Computed values

We ran r²SCAN+rVV10 on NH4NO3-II and found that its nitrogen 2p occupation number per atom is 3.0, its centroid of the occupied N 2p PDOS (E_VBM = 0) is -7.37 eV, its hydrogen 1s occupation number per atom is 0.5, its centroid of the occupied H 1s PDOS (E_VBM = 0) is -7.51 eV, its oxygen 2p occupation number per atom is 4.5 and its centroid of the occupied O 2p PDOS (E_VBM = 0) is -3.09 eV.
We ran r²SCAN on Tl2Cu2TeO6 (C2/m) and found that its NN Te–O separation is 1.93 Å, its NN Cu–O separation is 1.97 Å and its NN Tl–O separation is 2.68 Å.
When monoclinic Li2YMnSe4 (No. 10) is calculated with r²SCAN, the yttrium 4d density of states at the Fermi energy per eV per yttrium atom is 0.049, the manganese 3d density of states at the Fermi energy per eV per manganese atom is 0.39 and the selenium 4p density of states at the Fermi energy per eV per selenium atom is 0.33.
When La2NiIr2 (Immm) is calculated with r²SCAN, the 400–700 nm absorption cross section per volume of a sphere in water in the small-particle limit is 13 μm²/μm³ and the 700–1350 nm absorption cross section per volume of a sphere in water in the small-particle limit is 4.3 μm²/μm³.
We ran r²SCAN on monoclinic Rh3Pt (No. 12) and found that its optical reflectivity R at 450 nm is 77 %, its optical reflectivity R at 550 nm is 82 %, its optical reflectivity R at 633 nm is 83 % and its optical reflectivity R at 650 nm is 83 %.
When tetragonal ZrNi9Sn2 (No. 123) is calculated with r²SCAN (remark: metallic, and in good metals electrons carry most of the heat), the ratio of bulk to shear moduli (K/G) is 2.12, the longitudinal sound velocity is 5.69 km/s, the shear sound velocity is 3.06 km/s, the Debye-averaged speed of sound is 3.42 km/s, the Debye temperature (ΘD) is 437 K and the minimum lattice contribution to the thermal conductivity is 1.2 W/(m·K).
We ran r²SCAN+rVV10 shifted to the HSE06 gap on tetragonal KLi2NbSe4 (No. 121) and found that its n∞ is 2.39, its high-frequency dielectric constant is 5.71, its real part of the complex refractive index at 589 nm is 2.70, its long-wavelength birefringence is 0.001, its optical birefringence at 589 nm is 0.065 and its photon energy hν at the 1 per micron onset of direct absorption is 2.36 eV.
When hexagonal YAuZn (No. 194) is calculated with r²SCAN, the colour parameter L* is 81, the CIELAB a* is -5, the b* value is 15 and the chroma in the CIE L*a*b* colour space is 16.
When orthorhombic Ta3O7F (No. 65) is calculated with r²SCAN, the energy offset between the first and second valence bands is 0.01 eV.
When triclinic Sr(H2PO4)2 (No. 1) is calculated with r²SCAN + SOC, the valence-band spin-splitting energy is 1 meV and the spin-orbit-induced spin splitting in the conduction band is 0.00 meV.
When SrMgCu (C2/m) is calculated with r²SCAN, the average atomic basin volume of strontium from Bader analysis is 23.4 Å^3, the average atomic basin volume of magnesium from Bader analysis is 25.3 Å^3 and the average atomic basin volume of copper from Bader analysis is 32.7 Å^3.
When tetragonal CaNi4As2 (No. 136) is calculated with r²SCAN, the compression modulus is 142 GPa.
When monoclinic YCu11Al (No. 12) is calculated with r²SCAN, the hyperbolic bandwidth is 0.00 eV and the interband ε2 averaged over 800–2500 nm is 56.
When PaVO5 (C2/c) is calculated with r²SCAN, the energy offset between the first and second valence bands is 0.27 eV.
We ran r²SCAN on rhombohedral Ca3Ir7B2 (No. 166) and found that its unscreened plasma energy of the conduction electrons is 2.56 eV, its smallest eigenvalue of the unscreened plasma frequency tensor is 2.48 eV, its lowest plasmon excitation energy is 15.12 eV, its quasi-static Q_LSPR (−ε1/ε2) at 633 nm is 0.59, its opaque-surface solar absorptance α_sol is 32 % and its visible light transmission (VLT) through a 10 nm film is 20 %.
We ran r²SCAN on tetragonal SrGeN2 (No. 122) and found that its compression modulus is 121 GPa.
When triclinic Ba3Cr2O7 (No. 2) is calculated with r²SCAN+U, the NN Cr–O separation is 1.84 Å and the NN Ba–O separation is 2.66 Å.
We ran r²SCAN+rVV10 on rhombohedral PtSiBi (No. 166) and found that its optical reflectivity R at 450 nm is 59 %, its optical reflectivity R at 550 nm is 57 %, its optical reflectivity R at 633 nm is 59 % and its optical reflectivity R at 650 nm is 59 %.
When rhombohedral Mg3Sn2 (No. 167) is calculated with r²SCAN, the interband ε2 at 3 eV is 25 and the interband ε2 at 5 eV is 3.7.
When hexagonal ZrCo6As4 (No. 187) is calculated with r²SCAN, the bulk resistivity times mean free path along the axis where the product is largest is 74.0 ×10⁻¹⁶ Ω m².
We ran r²SCAN on orthorhombic BaAu3 (No. 47) and found that its colour parameter L* is 74, its CIELAB a* is -1, its b* value is 4 and its chroma in the CIE L*a*b* colour space is 4.
When monoclinic Ba2WO3F4 (No. 9) is calculated with r²SCAN + SOC, the valence-band spin-splitting energy is 1 meV, the spin-orbit-induced spin splitting in the conduction band is 24 meV and the k-linear conduction-band spin-splitting coefficient is 0.24 eV Å.
We ran r²SCAN on orthorhombic RbSiH5 (No. 46) and found that its mean Bader effective charge QB of Rb is 0.85 e, its mean Bader effective charge QB of Si is 2.73 e and its mean Bader effective charge QB of H is -0.71 e.
When triclinic Fe(N2H5)2(SO4)2 (No. 2) is calculated with r²SCAN+U+rVV10 shifted to the HSE06 gap, the refractive index n for 589 nm light polarised at 28° to the c axis is 1.64, the refractive index at 589 nm for light polarized at 45° to b is 1.66 and the RI at 589 nm (vibration direction 34° from a) is 1.66.
When monoclinic La8Rh3Ir (No. 8) is calculated with r²SCAN, the Fermi-level density of states g(EF) in the presence of SOC is 0.92 per eV per atom and the cohesive energy including spin-orbit coupling is 4.99 eV/atom.
When Ti7SiN8 (Fm-3m) is calculated with r²SCAN, the ΔEf is -1.67 eV/atom.
We ran r²SCAN on cubic TaFeRuGa (No. 216) and found that its hydrostatic pressure coefficient of the energy gap is 0.7 meV/GPa, its computed volume deformation potential of the band gap aV is -0.17 eV, its computed dE_g^dir/d ln V is -0.27 eV and its bulk modulus −V(∂P/∂V) is 250 GPa.
We ran r²SCAN on monoclinic NaNO (No. 14) and found that its computed smallest direct band-gap energy Eg,dir is 3.87 eV.
We ran r²SCAN+rVV10 on tetragonal InSn2Sb (No. 122) and found that its elastic stiffness C11 is 60.7 GPa, its elastic stiffness C12 is 33.4 GPa, its elastic stiffness C13 is 32.6 GPa, its elastic stiffness C33 is 61.1 GPa, its elastic stiffness C44 is 27.3 GPa and its elastic stiffness C66 is 28.1 GPa.
When cubic Mn2PtZn (No. 216) is calculated with r²SCAN, the optical dielectric constant (real part, 633 nm) is 0.86 and the Im(ε) at 633 nm is 14.
When tetragonal Mn7SnN2 (No. 123) is calculated with r²SCAN, the computed band gap in the presence of spin-orbit coupling is 0.00 eV.
We ran r²SCAN+rVV10 on monoclinic Ba2SbBr (No. 15) and found that its energy above the convex hull is 24 meV/atom, its E_coh is 3.98 eV/atom, its volumetric mass density is 4.75 g cm⁻³ and its formation energy with SOC is -1.798 eV/atom.